Simulation summary

According to PBEsol, Fe7Co intermetallic (space group I4/mmm) has a formation energy of 0.00 eV/atom. According to MS2, MgSTe3Zn3 (space group Amm2) (remark: doubtful: it includes the strain energy of another functional's geometry) has a formation energy of -0.54 eV/atom. At the MACE-MPA-0 (machine-learned potential) level, Ni5AgCu4Al2 intermetallic (space group Cm) shows a frequency of the lowest Γ-point optical mode (negative values denote imaginary frequencies) of 95.04 cm-1. According to HSE06, NaAuC2 (space group P4/mmm) (+1% biaxial strain in the (001) plane) has a computed bandgap of 2.14 eV. At the optB88-vdW level, Ge3La4Se3Y2 (space group C2/m) shows a density of states within about 0.4 eV of the Fermi energy of 0.364 states/eV per atom. According to HISS, TaV2Rh3Ni6 intermetallic (space group C2/m) has a density of states within about 0.4 eV of the Fermi energy of 0.369 states/eV per atom. According to r²SCAN, Hg2SeSn2Te3 (space group R-3m) has a computed bandgap of 0.00 eV. According to r²SCAN, BaSrZn6In intermetallic (space group P-3m1) (P-3m1 order with 100% unlike pairs) has a density of states within about 0.4 eV of the Fermi energy of 0.453 states/eV per atom and an energy difference ΔE with respect to the P3m1 ordered configuration of 0.973 meV per atom.